compound & symmetry & case & functional & remark & result \\
\hline
Al$_{2}$SiS$_{2}$ & P$\bar{3}$m1, no. 164 & (10$\bar{1}$8) slab & r2SCAN+D4 & may be polar & surface energy γ 0.78 J m-2 \\
Cs$_{2}$SiSb$_{2}$ & Ibam, no. 72 & - & r2SCANh & - & magnetic moment per atom 0.00 Bohr magnetons per atom \\
RaCd30S31 & R-3 & - & GGA-PBEsol & - & calculated electronic band gap 0.40 eV \\
LiAlW$_{2}$N$_{4}$ & Pnnm, no. 58 & (100) slab & r²SCAN & may be polar & surface energy γ 3.63 J m-2 \\
Mo$_{3}$N$_{4}$ & P6$_{3}$/m, no. 176 & - & r²SCAN & - & density ρ 6.81 g/cc; decomposition energy (negative if stable) 148 meV atom⁻¹; cohesion energy 5.56 eV per atom; electronic DOS g(E$_{F}$) 0.32 per eV per atom \\
ordered Cd$_{0.75}$Zn$_{0.25}$O & Pmn2$_{1}$, no. 31 & (010) slab & r2SCAN+rVV10 & about 0.4 eV more on a face of like energy & ionization potential (semilocal DFT) 5.74 eV; electron affinity (semilocal DFT) 5.52 eV \\
Hf12Mo3C14 & Cm & no spin & r²SCAN & - & V/N 12.4 Å3/atom \\
LuNiB4 & I4/mmm & - & r²SCAN & - & magnetic moment per atom 0.00 Bohr magnetons per atom \\
Y$_{2}$CuN & P4/nmm, no. 129 & - & a learned potential, on a structure that the potential relaxed and DFT didn't & - & MLIP-relaxed volume (no DFT relaxation) 18.27 Å3/atom; E$_{f}$ (MLIP energy and geometry, not DFT-relaxed) -0.835 eV per atom; MLIP energy above competing phases (MLIP-relaxed structure, no DFT relaxation) 252 meV atom⁻¹ \\
Ca$_{8}$VMo$_{7}$O$_{32}$ & P$\bar{4}$, no. 81 & - & r2SCAN+U & the magnetic order is undecided & maximum on-site magnetic moment 0.19 Bohr magnetons; net magnetization 0.02 T; Fermi-level spin polarization magnitude 100 %; magnetic energy difference ΔE = E$_{other}$ − E$_{FM}$ (lowest-energy other order) 0.0 meV per magnetic atom \\
Na$_{3}$ScIn$_{2}$S$_{6}$ & C2/m, no. 12 & - & r²SCAN & - & calculated electronic band gap 2.27 eV \\
Re2Se3S & P-1 & - & r2SCAN+rVV10 & - & magnetic moment per atom 0.00 Bohr magnetons per atom \\
Al$_{8}$O$_{7}$Cl$_{8}$ & Pmm2, no. 25 & - & r2SCAN+rVV10 & - & shear modulus of elasticity 34 GPa; Young's modulus 82 GPa \\
2H-BaMnO$_{3}$ & P6$_{3}$/mmc, no. 194 & - & a learned potential, on slabs that it relaxed and DFT didn't & - & area-weighted surface energy of the Wulff shape (MLIP-relaxed slabs, no DFT relaxation) 0.94 J m-2; area fraction of the dominant facet family in the Wulff shape (MLIP-relaxed slabs, no DFT relaxation) 61 %; Wulff shape flatness (MLIP-relaxed slabs, no DFT relaxation) 1; Wulff shape elongation (MLIP-relaxed slabs, no DFT relaxation) 1.79; equilibrium morphology sphericity (slabs optimised by ML potential, not by DFT) 0.89 \\
MnMoN2 & Pbcm & (114) surface & r²SCAN & - & surface energy γ 2.27 J m-2 \\
Ba$_{16}$Ag$_{15}$SiSb$_{15}$Te & Amm2, no. 38 & - & HSEsol & - & density ρ 6.50 g/cc; decomposition energy (negative if stable) 68 meV atom⁻¹ \\
ordered TlIn$_{0.75}$Al$_{0.25}$S$_{2}$ & P4/nbm, no. 125 & - & derived from a search for surface states (r2SCAN+rVV10) & - & surface band gap as a percentage of the bulk gap at the semi-local level 100 % \\
PaV2Si2C & I4/mmm & (105) surface & r²SCAN & - & work function Φ 3.90 eV \\
Li$_{2}$CaO$_{2}$ & P$\bar{3}$m1, no. 164 & - & the study of doping limits (r2SCAN, against HSE06's band edges) & - & p-type doping limit relative to the valence band maximum 0.59 eV; n-type Fermi-level pinning position below the conduction band edge 1.59 eV \\
Pb8Cd(BO3)6 & R-3 & - & HSE & - & calculated electronic band gap 4.05 eV \\
Al$_{8}$SnO$_{14}$ & C2/m, no. 12 & - & r²SCAN & - & enthalpy of formation -3.02 eV per atom \\
MgSnN$_{2}$ & Pna2$_{1}$, no. 33 & - & derived from HSE06, and from the study of doping limits (r2SCAN, against HSE06's band edges) & - & width of the Fermi-level window between the doping limits 1.70 eV \\
Se$_{2}$S & C2, no. 5 & - & r²SCAN & - & magnetic moment per atom 0.00 Bohr magnetons per atom \\
Sc15As8 & P-4m2 & - & r²SCAN & - & shear modulus of elasticity 63 GPa; Young's modulus 153 GPa \\
Hf10TlGa3C6Bi & P3m1 & (0001) surface & r²SCAN & - & surface energy γ 0.10 J m-2 \\
CsAc$_{3}$SbAsTe$_{2}$ & P2/m, no. 10 & (11$\bar{3}$) slab & r2SCAN+rVV10 & - & surface energy γ 0.50 J m-2 \\
K$_{2}$GeAs$_{2}$ & Ibam, no. 72 & - & HSE & - & calculated electronic band gap 1.54 eV \\
Fe$_{2}$PdCu & P4mm, no. 99 & (201) slab & r²SCAN & - & surface energy γ 1.99 J m-2 \\
La$_{4}$Ni$_{13}$Br & R$\bar{3}$m, no. 166 & - & a learned potential, on slabs that it relaxed and DFT didn't & - & area-weighted surface energy of the Wulff shape (MLIP-relaxed slabs, no DFT relaxation) 0.71 J m-2; area fraction of the dominant facet family in the Wulff shape (MLIP-relaxed slabs, no DFT relaxation) 67 %; Wulff shape flatness (MLIP-relaxed slabs, no DFT relaxation) 4.02; Wulff shape elongation (MLIP-relaxed slabs, no DFT relaxation) 1; equilibrium morphology sphericity (slabs optimised by ML potential, not by DFT) 0.68 \\
KSiON & Cmce, no. 64 & - & r²SCAN & - & magnetic moment per atom 0.00 Bohr magnetons per atom \\
H$_{4}$Si$_{2}$C$_{2}$OF$_{2}$ & Imm2, no. 44 & (021) slab & r2SCAN+rVV10 & - & surface energy γ 0.26 J m-2 \\
10H-SiC & P3m1, no. 156 & - & HSE & - & magnetic moment per atom 0.00 Bohr magnetons per atom \\